crystal  symmetry  theory  result
orthorhombic Fe<sub>2</sub>Sc<sub>2</sub>Te<sub>5</sub>  Cmc2<sub>1</sub>  r²SCAN  bulk modulus B 57 GPa
Sn3Se3S  P21/m  r2SCAN+rVV10  heat of formation -0.4 eV per atom